Computed values

compound, case, theory, remark, migration barrier [eV]
CuAu-I ordered In0.5Ga0.5As, "interstitial Pt diffusion, an ordered alloy, path: the lowest for long-range travel, charge 0", r2SCAN, not checked against measurements, 0.68